| Crystal | Space group | Case | Method | Remark | Effective mass of electrons [mₑ] |
|---|---|---|---|---|---|
| InAlAs2 | P3m1 | +1.2% uniaxial strain along [0001] | DFT-PBEsol | - | 0.04 |
| Al3YO6 | R3 | in the InAl3O6 lattice | DFT-PBE | - | 0.46 |
| ZnMg2O3 | P-3m1 | under biaxial strain of -1% in the (11-20) plane | PBEsol+D3 | - | 0.31 |
| ScB7N8 | Cm | - | r2SCAN+D3(BJ) | doubtful | 2.96 |